compound  space group  method  remark  K_0 [GPa]
SrGa5  P6/mmm, no. 191  PET-OMAD-S (machine-learned potential)  -  46
SrVAlS4  P4/nbm, no. 125  HSE06  -  36
Hf2TiO6  P42/mnm  MACE-MPA-0 (machine-learned potential)  -  206
NaMg2AlSe4  I-42m, no. 121  MACE-MPA-0 (machine-learned potential)  -  39
IrPdZnSn  I-4m2  SevenNet-0 (machine-learned potential)  -  156
BaRu2BP  I4mm, no. 107  PBEsol  -  95
Sc4Ni6SnGe3  Pm, no. 6  MACE-MPA-0 (machine-learned potential)  -  123
Fr9Bi2Sb  Immm, no. 71  PET-MAD-S 1.6 (machine-learned potential)  doubtful: it relaxed to a cell whose proportions differ from the given one's by over 8%  13
Cu5AgZnO8  Immm  MACE-MPA-0 (machine-learned potential)  -  121
MgCd3S2Se2  R3m, no. 160  PBEsol  -  55
In6AlN7  R3m, no. 160  PET-OMat-S (machine-learned potential)  -  126
Dy2IrRu3Si4  C222, no. 21  PET-OMat-S (machine-learned potential)  -  161
ZrSnTe4  Imma, no. 74  MACE-MPA-0 (machine-learned potential)  -  16
Ta5Cr  Cmmm, no. 65  SevenNet-l3i5 (machine-learned potential)  -  197
RuIrPd  P3m1, no. 156  PET-OMAD-S (machine-learned potential)  -  280
Pd2In3Pb  Fmm2  PBEsol  -  90